{"compound": "Ba₅PbTa₃₆O₉₆", "space_group": "C2", "method": "HSE06", "theoretical band gap [eV]": 3.81}
{"compound": "Y₂Ru₂Ga", "space_group": "Immm", "method": "r2SCAN", "E_form [eV per atom]": -0.50}
{"compound": "ZrVMo(011)", "space_group": "Imma", "method": "r2SCAN", "γ_surf [J/m^2]": 2.52}
{"compound": "In10Si2O19", "space_group": "Cmc21", "method": "HSE06", "theoretical band gap [eV]": 2.52}